DFT results

ordered WTe1.5S0.5, atomically thin sheet, ε_biax = +3% in plane
functional: HSE06 hybrid DFT
calculated minimum direct energy gap: 1.450 eV

Hg3ZnS3Se [Pm], on the lattice of Cd3ZnS3Se
functional: PBE0
calculated minimum direct energy gap: 1.653 eV

ordered Ga0.2Al0.8As [Cm], using the GaAl4P5 cell parameters
functional: DFT (PBEsol)
calculated minimum direct energy gap: 1.675 eV

SnO2 (tin(IV) oxide) [Pccn]
functional: DFT (PBEsol)
calculated minimum direct energy gap: 0.606 eV
lab value: SnO2 (tetragonal, P42/mnm): band gap = 3.6 eV

Na2TaNbO6 [R3], +0.75% biaxial strain in the (0001) plane
functional: DFT (PBE)
calculated minimum direct energy gap: 4.250 eV

NaLaSn2O6 [Fm-3m], at 2.5 GPa
functional: HSE06@PBE
calculated minimum direct energy gap: 3.666 eV

ordered W0.5Mo0.5Se0.25Te1.75 [Pm], under uniaxial strain of -0.5% in the [010] direction
functional: HSE06@PBE
calculated minimum direct energy gap: 1.297 eV

2H-silver cobaltite
functional: HSE03
calculated minimum direct energy gap: 3.110 eV